Crystal  Symmetry  Case  Method  Remark  Result
SiI* + H* → HI* + Si* on the silicon-terminated (111) surface of NiSi2  -  -  r²SCAN+rVV10//rev-vdW-DF2  the same calculation in rev-vdW-DF2 missed its lab check  activation barrier from the separately adsorbed reactants 1.22 eV
an isolated pair of neutral Tc and Ir atoms  -  lowest electronic state found, positive if the Ir end is positive  scalar-relativistic r²SCAN  -  dipole moment (0.35 Å apart) 0.53 D; dipole moment (0.4 Å apart) -2.58 D; dipole moment (0.45 Å apart) -2.11 D; dipole moment (0.5 Å apart) -1.68 D; dipole moment (0.6 Å apart) 1.47 D; dipole moment (0.7 Å apart) 0.88 D
a Si dangling bond (backed by three Si) near the interface of HfO2 on Si(001)  -  0.7 Å into the Si from interface 2, the lower (001) face of Si against HfO2, total charge 0, reaction: Si• + NH3 → Si-NH2 + H  LC-ωPBE  one path at one site in one model; the released atom ends up bonded, not free; more than one step, with one saddle converged; not checked against measurements  energy of the transition state relative to the neutral dangling bond alone and NH3 in the gas 0.46 eV
Si dangling bond (backed by two O and one Ge) near the interface of SiO2 on Ge(001)  -  1.1 Å into the amorphous SiO2 from interface 2, total charge +1, reaction: Si-H + H on an anion → bare Si + H2  r²SCAN  one path at one site in one model; the bonds that change differ from those named; the same calculation in HSE06 missed its lab check  energy of the transition state relative to the neutral dangling bond alone, H2 in the gas and a hole at the valence edge of Ge 0.17 eV; energy of the final state relative to the neutral dangling bond alone, H2 in the gas and a hole at the valence edge of Ge -1.07 eV
O2 adsorbed on chlorinated monoclinic HfO2(-111), with 2.3 terminal Cl and 6.9 bridging Cl per nm²  -  coverage 0.76 per nm², intact  r²SCAN+rVV10  -  shortest nonbonded distance from adsorbate O to surface Cl 3.26 Å; largest change in O-O bond length on adsorption 0.000 Å
CO adsorbed on the amorphous Al2O3 surface carrying 7.2 OH per square nanometre  -  coverage 0.90 per nm², intact  ωB97M-V//r²SCAN+rVV10  not checked against measurements; one small patch, and a learned potential made the glass; the surface is metastable, as it has a lower form  adsorption energy (negative if bound) -0.33 eV
N(Si)2(Ga) dangling-bond defect near the interfaces of Si3N4 with the polar faces of GaN  -  1.1 Å into the amorphous Si3N4 from interface 1, the Ga face, (0001), of GaN against Si3N4, total charge 0, reaction: N• + H2 → N-H + H  RPBE  one path at one site in one model; the released atom ends up bonded, not free; the products have a lower arrangement; not checked against measurements  energy of the final state relative to the neutral dangling bond alone and H2 in the gas 1.37 eV
gaseous MgMeCl  -  -  PBE0-D3(BJ)  -  Mg-C distance (centre to ligand) 2.066 Å; Mg-Cl distance (centre to ligand) 2.193 Å; intrinsic atomic orbital charge on the central Mg 1.47 e; Bader charge on the central Mg 1.61 e
the Σ5 (310)[001] symmetric tilt grain boundary in bcc Mo  -  pulled along its normal at 0 K with the lateral lattice held, 26-site bicrystal 3.2 Å across at its narrowest with boundaries 13 Å apart  PBEsol  not checked against measurements  change in the ideal tensile strength from the perfect crystal's (that being pulled the same way in its smallest cell) -17.3 %
diamond cubic Si  Fd-3m  germanium–nitrogen defect pair (Ge_Si–N_Si), charge -1, atom: Ge with 3 Si at 2.38 to 2.39 Å and 1 N at 3.02 Å, part of the defect  r²SCAN ΔSCF  such values missed their lab check; one k-point can split like atoms by about 0.3 eV  core-level Ge 2p binding-energy shift (relative to Ge on Si's site at charge 0) -1.26 eV; initial-state part of the Ge 2p shift (relative to Ge on Si's site at charge 0) -1.07 eV; final-state (screening) part of the Ge 2p shift (relative to Ge on Si's site at charge 0) -0.19 eV
oxygen vacancy in low-density amorphous InGaZnO4 (5.53 g/cm³)  -  Fermi level at the conduction band minimum, against ½O2  DD-PBE0  a learned potential made the glass; not checked against measurements  standard deviation over sites of the formation energy (charge +2) 0.63 eV
amorphous SiO2 with 4.1 OH/nm²  -  SiH3(NSi2H6) adsorbed, 1.45 nm² cell, gas at 10 Pa  transition-state theory on optB88-vdW//r²SCAN+rVV10  not checked against measurements; one patch of a glass that a learned potential made; the slab has a lower form  log10 of the equilibrium fractional coverage by the intact molecule, ignoring reactions (250 °C) -5.0
amorphous InGaO_x (In/Ga = 1/2)  -  Ga atom (bonded to 4 O and 1 H; to 5 O without the defect; 1.82 Å from the defect) at an O vacancy holding one H (charge +1; as H on metal; the missing O was bonded to 4 Ga; nearest metals Ga at 1.8 Å, Ga at 2.0 Å, Ga at 2.2 Å, Ga at 2.2 Å and Ga at 3.3 Å)  r²SCAN  such values missed their lab check; a learned potential made the glass  quadrupole coupling C_Q of ⁷¹Ga -14.9 MHz; field-gradient asymmetry η 0.76
non-polar orthorhombic HfO2 (space group Pbcn) doped with 6.25 cat.% Ce  -  stress-free, one quasi-random Hf30Ce2O64 cell  PBEsol  -  shortest edge of the pseudocubic cell 4.945 Å; middle edge of the pseudocubic cell 5.214 Å; longest edge of the pseudocubic cell 5.705 Å
gaseous LuI⁻  -  doublet, anion of: lutetium monoiodide  ωB97X-D3(BJ)  more diffuse functions might bind the anion more  zero-point energy 0.010 eV; harmonic wavenumber 167 cm-1
hydrogen loss from adsorbed CNH (CNH* → CN* + H*) on the Si/Ti-terminated C54-TiSi2(131) slab with bulk axes a < b < c  -  -  optB88-vdW//rev-vdW-DF2  the same calculation in rev-vdW-DF2 missed its lab check  activation barrier from the adsorbed reactant 1.11 eV
interstitial hydrogen at the coincidence boundary between B20-type CoSi(001) and the N-terminated TiN(111) surface  -  one solute atom per 1.15 nm², matched at 6:15 surface cells, rotated by 0°, TiN strained by 1.5% and -2.4%  PBEsol  the same calculation in r2SCAN missed its lab check; an idealized interface, with no sites tried inside the TiN; the interface was relaxed in a higher electronic state  Rice-Wang change in the work of separation per solute atom (negative if embrittling) (solute on the CoSi fracture surface) -0.16 eV
amorphous In-Ga-Zn oxide (In:Ga:Zn = 2:3:1)  -  -  HSE06  a learned potential made the glass  share of the lowest empty state on In 23 %; share of the lowest empty state on Ga 18 %; share of the lowest empty state on Zn 7 %; share of the lowest empty state on O 52 %
YAl3N4  Cm  magnesium-on-yttrium substitution, an ordered alloy  HSE06  a charge may not be stable; not checked against measurements  emission width at 300 K (electron capture at charge 0) 0.60 eV
SrAg5  P6/mmm  averaged over orientations, single crystal with fully diffuse surfaces  RPBE + a Boltzmann size-effect model  not checked against measurements; its bulk resistivity comes from a calculation that missed its lab check  thin-film resistivity at 295 K (5 nm thick) 22.3 μΩ cm; thin-film resistivity at 295 K (10 nm thick) 16.0 μΩ cm; thin-film resistivity at 295 K (20 nm thick) 12.6 μΩ cm; thin-film resistivity at 295 K (50 nm thick) 10.5 μΩ cm
Al- and Ta-codoped o-Hf0.5Zr0.5O2 (Pca2₁), Al at 12.5% and Ta at 12.5% of the cation sublattice  -  stress-free, one quasi-random Hf12Zr12Al4Ta4O64 cell, single domain, axis 1 the long one and 3 along the polarization as counted from fluorite  r²SCAN+rVV10  functionals disagree widely  clamped-ion piezoelectric constant e33 0.53 C/m²; internal-strain part of the piezoelectric constant e33 -2.61 C/m²
fifth transition state in the aqueous cleavage of the Si-N bond of Si(NH2)3-N(SiH3)2 (a cluster model of silicon nitride) by acid hydrolysis with H3O⁺  -  3 further explicit waters, etchant at 1 mol/L, associative path; at this point: H transfer  B3LYP-D4/C-PCM  -  Si-N distance (bond to the leaving group) 2.017 Å; magnitude of the imaginary frequency 996 cm-1
aqueous cleavage of the Si-Si bond of SiH3-SiH3 (a cluster model of silicon) by water (helped by F⁻)  -  3 further explicit waters, etchant at 1 mol/L, direct path with no adduct  DLPNO-CCSD(T)/CBS//B3LYP-D4 plus ωB97M-V/SMD solvation  this method missed its lab check; no saddle was found, so a constrained structure stands in for it  Gibbs energy of the first transition state relative to the separated reactants (Si-O forms, Si-Si breaks and H transfer, 25 °C) 109.4 kJ/mol
SiF(ads) on Ir(211)  -  1.09 nm² cell  r²SCAN+rVV10//rev-vdW-DF2  at best metastable in rev-vdW-DF2  mean formation energy per adsorbate (11.9 per nm², against HF(g), SiH4(g) and H2(g)) -3.09 eV
gaseous InCl(NH2)  -  name: amidochloroindium  B2GP-PLYP-D3(BJ)//ωB97X-D3(BJ)  not checked against measurements  vertical ionization energy 8.47 eV; adiabatic ionization energy 7.43 eV; vertical electron affinity 2.05 eV; adiabatic electron affinity 2.59 eV; anion vertical detachment energy 2.99 eV
wurtzite BeO  P63mc  germanium-on-beryllium substitution, charge +2, no free-carrier scattering, averaged over directions  PBEsol (partly with r²SCAN force constants) + T-matrix and Boltzmann transport  the same calculation in r2SCAN missed its lab check on dopants that give free carriers; the defect's scattering is probably a little low  threshold defect concentration (lowering the lattice thermal conductivity at 300 K by 10%) 5.6e+18 cm⁻³; threshold defect concentration (lowering the lattice thermal conductivity at 300 K by 50%) 7e+19 cm⁻³
the reaction Ru(chd)(CO)3* + O* → Ru(cyclo[CH2CHCHCHCHCH])(CO)3* + OH* on Ru(10-15)  -  chd: 1,3-cyclohexadiene  harmonic transition-state theory on RPBE//rev-vdW-DF2  the barrier may be far too high, as the path may not begin at the reactant's lowest pose  log10 of the forward rate constant in s⁻¹ (200 °C, per site at unit coverages) -0.3; log10 of the forward rate constant in s⁻¹ (300 °C, per site at unit coverages) 2.1; log10 of the forward rate constant in s⁻¹ (400 °C, per site at unit coverages) 3.8; log10 of the backward rate constant in s⁻¹ (300 °C, per site at unit coverages) -4.3
*CH3N(C)CH2CH(CH3)O → *CH3N(C)CH2CH(CH2)O + *H over Ni(111)  -  -  rev-vdW-DF2  not checked against measurements  reaction energy (each species adsorbed separately) 0.58 eV
non-crystalline In–Ga–Zn oxide with [In]:[Ga]:[Zn] = 1:1:4  -  Zn atom (bonded to 4 O; 3.29 Å from the defect) at an O vacancy holding one H (charge -1; as H on metal; the missing O was bonded to 1 In, 1 Ga and 2 Zn; nearest metals Zn at 1.6 Å, In at 1.6 Å, Zn at 2.1 Å, Zn at 2.4 Å and Ga at 2.9 Å)  LAK on r²SCAN geometries  such values missed their lab check; a learned potential made the glass; it may ionize in a larger cell; metals trap two of the electrons, and in HSE06 such forms are almost never as stable as charge +1  quadrupole coupling C_Q of ⁶⁷Zn 13.4 MHz
the second transition state in the aqueous oxidation of the Si-Si bond of Si(OH)3-SiH2BH3⁻ (a cluster model of boron-doped silicon) by H2O2  -  3 further explicit waters, etchant at 1 mol/L, multistep oxidation; at this point: Si-O forms, Si-Si breaks, O-O breaks and 2 H transfers  B3LYP-D4/C-PCM  -  Si-Si distance (bond to the leaving group) 2.430 Å; magnitude of the imaginary frequency 445 cm-1
bare RuAl(110)  -  Cl atom (bonded to Si; one of 2 alike) of intact adsorbed Si2Cl6, coverage 1.00 per nm²  RPBE ΔSCF on r²SCAN+rVV10 geometries  its lab check passed, but had no case like this; at best metastable, as a reacted form is lower; a charge-transfer final state, so the main line may lie higher  core-level Cl 2p3/2 binding energy (from the Fermi level, calibrated to one measured line) 200.42 eV
P21/c ZrO2 with 3.12% of the cations replaced by Ca, charge-balanced by O vacancies at 1.56% site concentration  -  stress-free, one quasi-random Zr31CaO63 cell  LDA  not checked against measurements  shortest edge of the pseudocubic cell 5.098 Å; middle edge of the pseudocubic cell 5.182 Å; longest edge of the pseudocubic cell 5.254 Å